1. InP (F4̄3m), fully relaxed (001)[110] shear deformation: DFT (PBEsol) true shear stress at a shear strain of 1.4% 0.60 GPa, true shear stress at a shear strain of 3.5% 1.50 GPa, true shear stress at a shear strain of 7% 2.97 GPa, true shear stress at a shear strain of 10.5% 4.38 GPa, true shear stress at a shear strain of 14% 5.66 GPa, true shear stress at a shear strain of 17.5% 6.79 GPa
2. Si (Fd3̄m), periodically ordered alloy containing 1 C_Si per 16 Si lattice sites, charge-neutral Si₁₅C cell with F4̄3m symmetry, sheared on the (111) plane in the [112̄] direction, remaining stresses relaxed to zero: DFT (PBEsol) true shear stress at a shear strain of 1.4% 0.71 GPa, true shear stress at a shear strain of 3.5% 1.74 GPa, true shear stress at a shear strain of 7% 3.26 GPa, true shear stress at a shear strain of 10.5% 4.30 GPa, true shear stress at a shear strain of 14% 5.10 GPa, true shear stress at a shear strain of 17.5% 5.66 GPa